Compound; Space group; Case; Method; Result
Sc5Ge3; P63/mcm; +2.4% uniaxial strain along [1-100], other dimensions held; r²SCAN; "density of states within about 0.4 eV of the Fermi energy 0.603 states/eV per atom; elastic strain energy 7.264 meV/atom; longitudinal stress in uniaxial tension (+) or compression (−) 4.663 GPa"
Cu2CdSnTe4; #39; -; HSE06; density of states within about 0.4 eV of the Fermi energy 0.122 states/eV per atom
MoWIr6Ge8; #146; at 16 gigapascals; BEEF-vdW; density of states within about 0.4 eV of the Fermi energy 0.518 states/eV per atom
RhNiCu2Al4; #71; -; optPBE-vdW; density of states within about 0.4 eV of the Fermi energy 0.299 states/eV per atom